When the (110) surface of rock-salt ZrN (Fm-3m) (11.4 Å film) is calculated with rev-vdW-DF2, the electronic density of states near the Fermi level (within about 0.2 eV) is 0.426 states/eV per atom. When the tetragonal lithium indium oxide (001) surface (7.0 Å thin film) is calculated with SevenNet-l3i5 (machine-learned potential), the surface formation energy is 0.75 J/m². We ran PBE on P replacing Ge (site 1 of 4) in ordered Sn0.2Ge0.8 (C2/m, no. 12) (x_P = 12.5%) and found that its unit-cell parameter a is 13.64 Å, its cell parameter along the b axis is 4.368 Å, its unit-cell edge length c is 10.03 Å, its doped-site bond distance d_avg, averaged over the 4 nearest neighbours is 2.472 Å and its change in average atomic volume is -1.528 %. We ran PBEsol on ordered Sc0.6Al0.4N (C2/m, no. 12) and found that its calculated E_gap is 0.40 eV. We ran PBEsol on cubic K2AgSbCl6 and found that its enthalpy of formation is -1.26 eV atom⁻¹. When ordered W0.25Mo0.75S2 (Cm, no. 8) is calculated with PBE+D3(BJ), the atomic volume is 17.2 Å^3/atom. Experimentally, undoped WSe2 (2H, P63/mmc) has a band gap of 1.2 eV (bulk, indirect). When Cl replacing Se in 2H-tungsten diselenide (-0.5% biaxial strain in the (0001) plane, 1/16 doping) is calculated with LDA (remark: doubtful: the cell isn't fully relaxed), the calculated largest eigenvalue gap in the neighborhood of the Fermi level is 0.666 eV and the calculated energy gap between occupied and unoccupied states is 0.000 eV. When Bi replacing Se (site 1 of 2) in Zn3S2Se (P3m1, no. 156) (on 1 of 8 sublattice sites) is calculated with r²SCAN, the energy of substitution is 3.24 eV. We ran PBE on Sc3In2GaN6 (P3m1) and found that its calculated E_gap is 0.89 eV. When Cs replacing Sr in SrAl4 (I4/mmm, no. 139) (on 1 of 5 sublattice sites) is calculated with PBEsol, the energy of substitution is 1.87 eV. We ran PBEsol on a (101)-oriented slab of BaZn2As2 (about 8 Å thick, orientation given in the ordered crystal's axes, with phosphorus in place of the outermost arsenic) and found that its electron affinity χ is 3.83 eV. We ran PW91 on a two-dimensional structure of MnBi2Se2Te2 (R-3m, no. 166) (1L) and found that its electron affinity χ is 4.35 eV.